Computed values

monoclinic (P21/c) Hf0.5Zr0.5O2 where Y and Gd occupy 6.25% and 6.25% of the cation sites and compensating vacancies occupy 3.12% of the O sites (fully relaxed, single Hf14Zr14Y2Gd2O62 SQS) was studied in DFT (LDA), where its mean strain-clamped static permittivity, electronic plus ionic equals 18.1, its minimum principal static dielectric constant (clamped, constant strain) equals 15.6, its intermediate principal low-frequency dielectric constant at constant strain, ionic plus electronic equals 18.6 and its highest principal static relative permittivity at constant strain equals 20.2.
tetragonal P42/nmc Hf0.5Zr0.5O2 with Ce substituting 12.5% of the cations (εxx = εyy = +2% referred to the polar phase's (111) plane, this phase's own lowest-energy orientation, one SQS realization, Hf14Zr14Ce4O64) was studied in DFT (LDA) (remark: the same calculation in r2SCAN+rVV10 missed its lab check; the tetragonal cell is distorted, and is tetragonal only on average), where its mean strain-clamped static permittivity, electronic plus ionic equals 32.0, its static κ normal to the film at fixed strain, fourfold axis about 55° off the film normal equals 28.8, its minimum principal static dielectric constant (clamped, constant strain) equals 23.0, its intermediate principal low-frequency dielectric constant at constant strain, ionic plus electronic equals 34.8 and its highest principal static relative permittivity at constant strain equals 38.1.
Al-doped tetragonal (P42/nmc) Hf0.5Zr0.5O2 with Al on 6.25% of cation sites and compensating vacancies on 1.56% of O sites (εxx = εyy = +1% referred to the polar phase's (001) plane, this phase's own lowest-energy orientation, one SQS realization, Hf15Zr15Al2O63) was studied in r2SCAN+rVV10 (remark: this method missed its lab check; the tetragonal cell is distorted, and is tetragonal only on average), where its mean strain-clamped static permittivity, electronic plus ionic equals 26.8, its strain-clamped static relative permittivity normal to the film, fourfold axis perpendicular to the film normal equals 32.4, its minimum principal static dielectric constant (clamped, constant strain) equals 17.8, its intermediate principal low-frequency dielectric constant at constant strain, ionic plus electronic equals 29.1 and its highest principal static relative permittivity at constant strain equals 33.5.
Within DFT (PBEsol), Hf0.5Zr0.5O2:Ga (6.25 cat%) in the monoclinic P21/c phase with compensating V_O on 1.56% of sites (fully relaxed, single Hf15Zr15Ga2O63 SQS) is found to have a mean strain-clamped static permittivity, electronic plus ionic of 19.3, a minimum principal static dielectric constant (clamped, constant strain) of 16.2, an intermediate principal low-frequency dielectric constant at constant strain, ionic plus electronic of 20.0 and a highest principal static relative permittivity at constant strain of 21.6.